Calculated properties

r²SCAN run on tetragonal LaTiN2 (P4/nmm) finished: wavelength of the reflectance dip = 520 nm, reflectance at the dip = 10 %
r²SCAN run on BaCuIn6 (P4/mmm) finished: wavelength of the reflectance dip = 720 nm, reflectance at the dip = 60 %
r²SCAN run on Bi2InO6 (P321) finished: wavelength of the reflectance dip = 540 nm, reflectance at the dip = 15 %
r²SCAN+rVV10 run on monoclinic Ba2AuZnN (P2_1/m) finished: wavelength of the reflectance dip = 640 nm, reflectance at the dip = 25 %